Computed values

Crystal & Symmetry & Functional & Result \\
\hline
HfNbMoZn & P4mm & r2SCAN & ω$_p$ 4.16 eV; root mean square (RMS) electron velocity on the Fermi surface 3.83 ×10⁵ m/s; electrical resistivity times electron MFP 12.2 ×10⁻¹⁶ Ω m²; minimum plasma energy ħω_p 3.94 eV; highest plasma frequency ω$_p$ in any direction 4.27 eV; ρλ along the most favorable axis 11.3 ×10⁻¹⁶ Ω m² \\
strontium chromium ruthenium phosphide (SrCrRuP$_2$) & I-4m2, tetragonal & r2SCAN & ω$_p$ 3.47 eV; root mean square (RMS) electron velocity on the Fermi surface 5.18 ×10⁵ m/s; electrical resistivity times electron MFP 21.6 ×10⁻¹⁶ Ω m²; minimum plasma energy ħω_p 1.34 eV; highest plasma frequency ω$_p$ in any direction 4.14 eV; ρλ along the most favorable axis 15.2 ×10⁻¹⁶ Ω m² \\
LaMg2Au4In & R-3m & r2SCAN & ω$_p$ 4.48 eV; root mean square (RMS) electron velocity on the Fermi surface 6.11 ×10⁵ m/s; electrical resistivity times electron MFP 16.5 ×10⁻¹⁶ Ω m²; minimum plasma energy ħω_p 3.54 eV; highest plasma frequency ω$_p$ in any direction 4.89 eV; ρλ along the most favorable axis 14.2 ×10⁻¹⁶ Ω m² \\
ScRhAl intermetallic & P-62m, hexagonal & r2SCAN & ω$_p$ 3.54 eV; root mean square (RMS) electron velocity on the Fermi surface 3.70 ×10⁵ m/s; electrical resistivity times electron MFP 15.9 ×10⁻¹⁶ Ω m²; minimum plasma energy ħω_p 2.85 eV; highest plasma frequency ω$_p$ in any direction 4.63 eV; ρλ along the most favorable axis 8.91 ×10⁻¹⁶ Ω m² \\
rubidium strontium fluoride (RbSr$_2$F$_6$) & Fmmm, orthorhombic & r2SCAN & ω$_p$ 1.46 eV; root mean square (RMS) electron velocity on the Fermi surface 2.43 ×10⁵ m/s; electrical resistivity times electron MFP 56.3 ×10⁻¹⁶ Ω m²; minimum plasma energy ħω_p 0.03 eV; highest plasma frequency ω$_p$ in any direction 2.51 eV; ρλ along the most favorable axis 19.0 ×10⁻¹⁶ Ω m² \\
NbSiTe & P4/nmm, tetragonal & r²SCAN+rVV10 & ω$_p$ 3.45 eV; root mean square (RMS) electron velocity on the Fermi surface 4.68 ×10⁵ m/s; electrical resistivity times electron MFP 20.2 ×10⁻¹⁶ Ω m²; minimum plasma energy ħω_p 1.71 eV; highest plasma frequency ω$_p$ in any direction 4.05 eV; ρλ along the most favorable axis 14.7 ×10⁻¹⁶ Ω m² \\
LaPtCuGa$_5$ intermetallic & Imm2, orthorhombic & r2SCAN & ω$_p$ 4.42 eV; root mean square (RMS) electron velocity on the Fermi surface 6.01 ×10⁵ m/s; electrical resistivity times electron MFP 16.4 ×10⁻¹⁶ Ω m²; minimum plasma energy ħω_p 3.97 eV; highest plasma frequency ω$_p$ in any direction 4.78 eV; ρλ along the most favorable axis 14.5 ×10⁻¹⁶ Ω m² \\
HfTiZn$_6$ intermetallic & P-6m2, hexagonal & r2SCAN & ω$_p$ 4.03 eV; root mean square (RMS) electron velocity on the Fermi surface 4.25 ×10⁵ m/s; electrical resistivity times electron MFP 14.6 ×10⁻¹⁶ Ω m²; minimum plasma energy ħω_p 3.88 eV; highest plasma frequency ω$_p$ in any direction 4.11 eV; ρλ along the most favorable axis 14.5 ×10⁻¹⁶ Ω m² \\
thorium neptunium fluoride (ThNp$_2$F$_{11}$) & Ibam, orthorhombic & r²SCAN+U & ω$_p$ 0.26 eV; root mean square (RMS) electron velocity on the Fermi surface 0.42 ×10⁵ m/s; electrical resistivity times electron MFP 325 ×10⁻¹⁶ Ω m²; minimum plasma energy ħω_p 0.03 eV; highest plasma frequency ω$_p$ in any direction 0.38 eV; ρλ along the most favorable axis 168 ×10⁻¹⁶ Ω m² \\
copper germanide (Cu$_5$Ge) & R32, rhombohedral & r2SCAN & ω$_p$ 6.32 eV; root mean square (RMS) electron velocity on the Fermi surface 7.91 ×10⁵ m/s; electrical resistivity times electron MFP 10.4 ×10⁻¹⁶ Ω m²; minimum plasma energy ħω_p 6.32 eV; highest plasma frequency ω$_p$ in any direction 6.33 eV; ρλ along the most favorable axis 9.88 ×10⁻¹⁶ Ω m² \\
SrCu4Si2 & Cmmm & r2SCAN & ω$_p$ 6.09 eV; root mean square (RMS) electron velocity on the Fermi surface 7.95 ×10⁵ m/s; electrical resistivity times electron MFP 11.0 ×10⁻¹⁶ Ω m²; minimum plasma energy ħω_p 5.73 eV; highest plasma frequency ω$_p$ in any direction 6.48 eV; ρλ along the most favorable axis 10.5 ×10⁻¹⁶ Ω m² \\
rubidium yttrium copper antimonide (RbYCu$_2$Sb$_2$) & P-3m1, trigonal & r²SCAN+rVV10 & ω$_p$ 2.15 eV; root mean square (RMS) electron velocity on the Fermi surface 4.91 ×10⁵ m/s; electrical resistivity times electron MFP 60.6 ×10⁻¹⁶ Ω m²; minimum plasma energy ħω_p 0.30 eV; highest plasma frequency ω$_p$ in any direction 2.62 eV; ρλ along the most favorable axis 41.0 ×10⁻¹⁶ Ω m² \\
SrInSn intermetallic & P-6m2, hexagonal & r2SCAN & ω$_p$ 4.48 eV; root mean square (RMS) electron velocity on the Fermi surface 8.01 ×10⁵ m/s; electrical resistivity times electron MFP 20.4 ×10⁻¹⁶ Ω m²; minimum plasma energy ħω_p 3.07 eV; highest plasma frequency ω$_p$ in any direction 5.04 eV; ρλ along the most favorable axis 16.6 ×10⁻¹⁶ Ω m² \\
scandium gallium telluride (Sc$_4$GaTe$_3$) & P2/c, monoclinic & r2SCAN & ω$_p$ 2.81 eV; root mean square (RMS) electron velocity on the Fermi surface 4.59 ×10⁵ m/s; electrical resistivity times electron MFP 29.2 ×10⁻¹⁶ Ω m²; minimum plasma energy ħω_p 2.60 eV; highest plasma frequency ω$_p$ in any direction 2.97 eV; ρλ along the most favorable axis 26.7 ×10⁻¹⁶ Ω m² \\
yttrium silver fluoride (YAg$_6$F$_{12}$) & R-3, rhombohedral & r2SCAN & ω$_p$ 0.28 eV; root mean square (RMS) electron velocity on the Fermi surface 0.51 ×10⁵ m/s; electrical resistivity times electron MFP 348 ×10⁻¹⁶ Ω m²; minimum plasma energy ħω_p 0.24 eV; highest plasma frequency ω$_p$ in any direction 0.29 eV; ρλ along the most favorable axis 314 ×10⁻¹⁶ Ω m² \\
magnesium silver tin antimonide (Mg$_2$Ag$_7$Sn$_2$Sb) & Cmmm, orthorhombic & r2SCAN & ω$_p$ 5.52 eV; root mean square (RMS) electron velocity on the Fermi surface 8.82 ×10⁵ m/s; electrical resistivity times electron MFP 15.2 ×10⁻¹⁶ Ω m²; minimum plasma energy ħω_p 4.41 eV; highest plasma frequency ω$_p$ in any direction 6.35 eV; ρλ along the most favorable axis 11.7 ×10⁻¹⁶ Ω m² \\
Y3IrC4 & C2/m & r2SCAN & ω$_p$ 2.90 eV; root mean square (RMS) electron velocity on the Fermi surface 4.57 ×10⁵ m/s; electrical resistivity times electron MFP 28.2 ×10⁻¹⁶ Ω m²; minimum plasma energy ħω_p 1.97 eV; highest plasma frequency ω$_p$ in any direction 3.78 eV; ρλ along the most favorable axis 17.9 ×10⁻¹⁶ Ω m² \\
lanthanum iron carbide (La$_7$Fe$_4$C$_9$) & C2/m, monoclinic & r2SCAN & ω$_p$ 1.32 eV; root mean square (RMS) electron velocity on the Fermi surface 2.24 ×10⁵ m/s; electrical resistivity times electron MFP 68.1 ×10⁻¹⁶ Ω m²; minimum plasma energy ħω_p 0.83 eV; highest plasma frequency ω$_p$ in any direction 1.72 eV; ρλ along the most favorable axis 47.1 ×10⁻¹⁶ Ω m² \\
Ca2NpN3 & C2/m & r2SCAN & ω$_p$ 0.45 eV; root mean square (RMS) electron velocity on the Fermi surface 1.13 ×10⁵ m/s; electrical resistivity times electron MFP 287 ×10⁻¹⁶ Ω m²; minimum plasma energy ħω_p 0.24 eV; highest plasma frequency ω$_p$ in any direction 0.52 eV; ρλ along the most favorable axis 210 ×10⁻¹⁶ Ω m² \\
CrCo$_2$Pt$_3$ intermetallic & Cmmm, orthorhombic & r2SCAN & ω$_p$ 3.41 eV; root mean square (RMS) electron velocity on the Fermi surface 3.41 ×10⁵ m/s; electrical resistivity times electron MFP 16.0 ×10⁻¹⁶ Ω m²; minimum plasma energy ħω_p 2.73 eV; highest plasma frequency ω$_p$ in any direction 3.99 eV; ρλ along the most favorable axis 11.7 ×10⁻¹⁶ Ω m² \\
HfPd$_8$Sn$_2$ intermetallic & C2/m, monoclinic & r2SCAN & ω$_p$ 3.48 eV; root mean square (RMS) electron velocity on the Fermi surface 4.04 ×10⁵ m/s; electrical resistivity times electron MFP 18.1 ×10⁻¹⁶ Ω m²; minimum plasma energy ħω_p 3.12 eV; highest plasma frequency ω$_p$ in any direction 3.75 eV; ρλ along the most favorable axis 15.1 ×10⁻¹⁶ Ω m² \\
Sr$_3$Rh$_4$Ga$_2$ intermetallic & C2/m, monoclinic & r2SCAN & ω$_p$ 2.98 eV; root mean square (RMS) electron velocity on the Fermi surface 3.94 ×10⁵ m/s; electrical resistivity times electron MFP 23.9 ×10⁻¹⁶ Ω m²; minimum plasma energy ħω_p 2.01 eV; highest plasma frequency ω$_p$ in any direction 3.80 eV; ρλ along the most favorable axis 15.9 ×10⁻¹⁶ Ω m² \\
BaAuAlSn$_2$ intermetallic & I4mm, tetragonal & r2SCAN & ω$_p$ 5.10 eV; root mean square (RMS) electron velocity on the Fermi surface 8.84 ×10⁵ m/s; electrical resistivity times electron MFP 17.7 ×10⁻¹⁶ Ω m²; minimum plasma energy ħω_p 3.71 eV; highest plasma frequency ω$_p$ in any direction 5.67 eV; ρλ along the most favorable axis 14.8 ×10⁻¹⁶ Ω m² \\
Ni$_2$Ir intermetallic & C2/m, monoclinic & r2SCAN & ω$_p$ 4.48 eV; root mean square (RMS) electron velocity on the Fermi surface 2.94 ×10⁵ m/s; electrical resistivity times electron MFP 8.64 ×10⁻¹⁶ Ω m²; minimum plasma energy ħω_p 3.43 eV; highest plasma frequency ω$_p$ in any direction 5.75 eV; ρλ along the most favorable axis 5.55 ×10⁻¹⁶ Ω m² \\
Ca3Ga4Ge2 & P-62m & r2SCAN & ω$_p$ 4.12 eV; root mean square (RMS) electron velocity on the Fermi surface 6.28 ×10⁵ m/s; electrical resistivity times electron MFP 19.6 ×10⁻¹⁶ Ω m²; minimum plasma energy ħω_p 3.72 eV; highest plasma frequency ω$_p$ in any direction 4.82 eV; ρλ along the most favorable axis 14.4 ×10⁻¹⁶ Ω m² \\
scandium antimonide (Sc$_4$Sb$_3$) & C2/m, monoclinic & r2SCAN & ω$_p$ 1.90 eV; root mean square (RMS) electron velocity on the Fermi surface 2.39 ×10⁵ m/s; electrical resistivity times electron MFP 36.0 ×10⁻¹⁶ Ω m²; minimum plasma energy ħω_p 1.50 eV; highest plasma frequency ω$_p$ in any direction 2.31 eV; ρλ along the most favorable axis 26.3 ×10⁻¹⁶ Ω m² \\
SrNi$_2$Ga$_3$ intermetallic & Cmcm, orthorhombic & r2SCAN & ω$_p$ 3.53 eV; root mean square (RMS) electron velocity on the Fermi surface 4.17 ×10⁵ m/s; electrical resistivity times electron MFP 18.2 ×10⁻¹⁶ Ω m²; minimum plasma energy ħω_p 3.36 eV; highest plasma frequency ω$_p$ in any direction 3.66 eV; ρλ along the most favorable axis 16.9 ×10⁻¹⁶ Ω m² \\
SrMgNi & Immm & r2SCAN & ω$_p$ 3.56 eV; root mean square (RMS) electron velocity on the Fermi surface 5.53 ×10⁵ m/s; electrical resistivity times electron MFP 22.2 ×10⁻¹⁶ Ω m²; minimum plasma energy ħω_p 3.02 eV; highest plasma frequency ω$_p$ in any direction 4.08 eV; ρλ along the most favorable axis 17.5 ×10⁻¹⁶ Ω m² \\
Ti$_8$GeSi$_7$ & P-1, triclinic & r2SCAN & ω$_p$ 2.26 eV; root mean square (RMS) electron velocity on the Fermi surface 3.51 ×10⁵ m/s; electrical resistivity times electron MFP 35.4 ×10⁻¹⁶ Ω m²; minimum plasma energy ħω_p 2.21 eV; highest plasma frequency ω$_p$ in any direction 2.29 eV; ρλ along the most favorable axis 34.3 ×10⁻¹⁶ Ω m² \\
Ba$_4$CuGa$_4$ intermetallic & P4$_2$/nmc, tetragonal & r2SCAN & ω$_p$ 1.24 eV; root mean square (RMS) electron velocity on the Fermi surface 2.83 ×10⁵ m/s; electrical resistivity times electron MFP 99.0 ×10⁻¹⁶ Ω m²; minimum plasma energy ħω_p 1.15 eV; highest plasma frequency ω$_p$ in any direction 1.41 eV; ρλ along the most favorable axis 82.7 ×10⁻¹⁶ Ω m² \\
B2 HfPt & Pm-3m, cubic & r2SCAN & ω$_p$ 7.00 eV; root mean square (RMS) electron velocity on the Fermi surface 6.98 ×10⁵ m/s; electrical resistivity times electron MFP 7.11 ×10⁻¹⁶ Ω m² \\
Pd$_9$PtIn$_2$ intermetallic & P4/mmm, tetragonal & r2SCAN & ω$_p$ 3.80 eV; root mean square (RMS) electron velocity on the Fermi surface 3.00 ×10⁵ m/s; electrical resistivity times electron MFP 12.4 ×10⁻¹⁶ Ω m²; minimum plasma energy ħω_p 3.10 eV; highest plasma frequency ω$_p$ in any direction 4.10 eV; ρλ along the most favorable axis 10.9 ×10⁻¹⁶ Ω m² \\